First-principles data

[r2SCAN ΔSCF on r2SCAN+rVV10 geometries] clean Ir(111), surface Ir atom (bonded to 9 Ir, and to Cl of the adsorbate; level with the adsorbate-free surface's top heavy atom; one of 3 alike) beside reacted ClF3 (split into Cl (on Ir) and 3 × F (on Ir)), coverage 0.98 per nm² (remark: its lab check passed, but had no case like this; other products may be lower): Ir 4f7/2 binding energy (referenced to the Fermi level, calibrated to one measured line) = 60.42 eV, Ir 4f7/2 binding energy shift relative to the substrate peak = -0.38 eV, Ir 4f7/2 XPS shift due to initial-state effects, measured from the substrate's own peak = -0.39 eV, final-state contribution to the Ir 4f7/2 core-level shift relative to the substrate peak = 0.01 eV